We ran SevenNet-0 (machine-learned potential) on BaSrSn₂H₁₂ [R-3m] and found that its modulus of rigidity (Hill average) is 12.67 GPa, its isotropic Young's modulus in the Voigt–Reuss–Hill (VRH) scheme is 33.65 GPa, its single-crystal elastic constant C11 is 58.18 GPa, its single-crystal elastic constant C12 is 27.24 GPa, its single-crystal elastic constant C13 is 12.04 GPa and its single-crystal elastic constant C33 is 75.42 GPa.
We ran HSE06+D3 on C₂H₅N₁₁O₂ [P-1] and found that its theoretical direct band gap is 3.373 eV.
We ran HSE06+D3 on Ga₃AlTeSe₃ [P3m1] and found that its lattice parameter along the a axis is 3.837 Å, its cell length c is 33.36 Å, its theoretical density is 4.691 g/cm^3, its nearest-neighbor distance averaged over all atoms is 2.488 Å, its shortest Al–X distance (X in the first shell) is 2.468 Å and its longest Al–neighbour distance in the first coordination sphere is 2.603 Å.
When CoPt₂PdSi₄ [Pm] is calculated with r²SCAN, the formation energy per atom is -0.61 eV per atom.